Simulation summary

Crystal & Symmetry & Theory & Result \\
\hline
Cs3FeI3Br2F & Pc & HSE06 hybrid DFT & calculated minimum direct band gap 2.37 eV; crystal density 4.01 g cm⁻³ \\
NiPtS2 & Pmmm, #47 & r2SCAN+rVV10 & crystal density 7.80 g cm⁻³; ΔE vs. competing phases 35 meV/atom; cohesive energy 4.77 eV per atom; Fermi-level density of states 0.08 per eV per atom \\
AgCo2InTe6 & P1, #1 & r2SCAN+rVV10 & V/N 26.5 Å³/atom \\
Sr2ZnGeS5 & P21/c, #14 & r2SCAN meta-GGA & V/N 23.6 Å³/atom \\